DFT results

diamond cubic Si [Fd-3m], Al on Si's site next to interstitial Fe, charge +1, spin 2, about Cs symmetry, nucleus: Si with 4 Si at 2.36 to 2.40 Å and 1 Fe at 2.90 Å, 2.9 Å from the atom with the most spin, mean of 2 alike | PBEsol on HSE06 geometries | net spin on the atom (in its Voronoi cell): 0.013 electrons
β-silicon nitride, defect pair of a phosphorus substitutional on silicon and oxygen in an interstitial position (P_Si–O_i), charge 0, spin 1/2, about Cs symmetry, nucleus: Si with 4 N at 1.73 to 1.75 Å, 3.34 Å from the atom with the most spin, mean of 2 alike | PBEsol on HSE06 geometries | net spin on the atom (in its Voronoi cell): 0.001 electrons